Calculated properties

compound  case  method  remark  result
missing O atom near the interface of amorphous HfO₂ with amorphous Al₂O₃  4.2 Å into the amorphous Al2O3 from interface 2, at a site bonded to 3 Al  TASK  one site in one model; a nearby site is lower; a lower state of another sort isn't counted; a lower structure may be missing; the same calculation in HSE06 missed its lab check  +2/0 trap level above the valence band edge of amorphous HfO₂ 3.03 eV
H_i near the a-HfO₂/a-SiO₂ interface  5.5 Å into the amorphous HfO2 from interface 2, bonded to 1 O at charge +2, bonded to 3 Hf at charge -1  TASK  one site in one model; a metastable level in HSE06; the H stays a proton, with its electrons on the stack's own atoms; the same calculation in HSE06 missed its lab check  0/-1 trap level above the valence band edge of amorphous HfO₂ 1.89 eV